Simulation summary

Calculations on orthorhombic Sc2AgIn3 (Pmm2) with r²SCAN yield a G of 39.5 GPa, an E-modulus of 101 GPa, a Poisson's ratio (μ) of 0.28, a calculated density of 6.87 g/cm³, an inverse volume compressibility of 75.2 GPa and an elastic anisotropy index Aᵁ of 0.08.